Crystal, Space group, Case, Functional, Remark, Isotropic ²⁷Al hyperfine coupling a [MHz], Axial ²⁷Al hyperfine coupling b (A∥ = a + 2b) [MHz]
α-Al2O3, R-3c, "N on O's site next to Zr on Al's site, charge +1, spin 1/2, about C1 symmetry, nucleus: Al with 5 O at 1.86 to 2.00 Å and 1 N at 1.91 Å, 1.91 Å from the atom with the most spin", r2SCAN on HSE06 geometries, the isotropic part lacks core polarization, -22.2, 0.95
wurtzite AlN, -, "Tc_Al, charge -2, spin 2, about Cs symmetry, nucleus: Al with 4 N at 1.87 to 1.90 Å, 5.09 Å from the atom with the most spin, mean of 2 alike", DD-PBE0 on HSE06 geometries, the isotropic part lacks core polarization, 4.01, 0.34
monoclinic HfO2, No. 14, "Al_Hf-Sc_Hf, charge -1, spin 1/2, about C1 symmetry, nucleus: Al with 6 O at 1.84 to 2.18 Å, part of the defect, 1.87 Å from the atom with the most spin", hybrid DFT (HSE06), this charge is never the stable one; the isotropic part lacks core polarization, -15.9, 0.94